Computed values

| crystal | space group | case | method | remark | result | experiment |
|---|---|---|---|---|---|---|
| Al<sub>2</sub>NiPt | I4/mmm | (100) slab, 10.4-Å-thick slab | r²SCAN | - | work function 4.82 eV | - |
| ZnS (zinc sulfide) | Cm | neutral Zn vacancy (site 5 of 5), 30-site supercell, μ_Zn at the Zn-rich limit | PET-OMat-S (machine-learned potential) | - | formation energy 3.91 eV | - |
| Ag<sub>5</sub>Mg<sub>2</sub> | C2/m | (001) slab, 19.8-Å-thick slab | GGA-PBE | - | surface energy 0.98 J/m2 | - |
| Ti2Sn2S7Se | P3m1 | neutral Ti-on-Sn antisite (site 1 of 2), 36-atom cell | PBE+D3(BJ) | - | calculated gap between filled and empty levels 0.000 eV | - |
| SiO<sub>2</sub> (silica) | I4<sub>1</sub>/amd | (100) slab, 7.0-Å-thick slab | GGA-PBE | - | electron affinity 2.70 eV | SiO2 (amorphous): electron affinity = 0.9 eV (300 K, approximate) |
| rock-salt InN | Fm-3m | (110) surface, 11.5 Å film | r²SCAN | - | surface energy 1.83 J/m2 | - |
| ordered Sn<sub>0.125</sub>Si<sub>0.375</sub>Ge<sub>0.5</sub> | P1 | neutral Si-on-Ge antisite (site 6 of 8), 32-atom supercell, referenced to the pure elements | TPSS | doubtful: it includes the strain energy of another functional's geometry | formation energy 0.03 eV | - |
| TiAl5 | P-62m | - | GGA-PBE | - | magnetic moment 0.33 μB/atom | - |
| CdMg4ZnSe6 | P3m1 | - | HSE03 | doubtful: it includes the strain energy of another functional's geometry | energy of mixing from CdZn5Se6 and CdMg5Se6 in the P3m1 structure 5.345 meV/atom | - |
| ordered MgTe<sub>0.75</sub>S<sub>0.25</sub> | Pm-3m | - | GGA-PBEsol | - | density 4.454 g/cm³; mean distance to the nearest neighbour 2.879 Å; lattice constant a 5.758 Å; mean distance from Te to its 6 nearest neighbours 2.879 Å; mean distance from S to its 6 nearest neighbours 2.879 Å | - |
| orthorhombic magnesium silicon nitride | Pna2<sub>1</sub> | (010) slab, 9.7-Å-thick slab | GGA-PBE | - | surface energy 1.91 J/m2 | - |
| Hf<sub>2</sub>N<sub>2</sub>S | P6<sub>3</sub>/mmc | F-on-S substitution, sublattice concentration 1/6 | GGA-PBEsol | - | lattice constant a 3.560 Å; lattice constant c 12.60 Å; mean distance from the doped site to its 12 nearest neighbours 2.944 Å; change in volume per atom -0.050 % | - |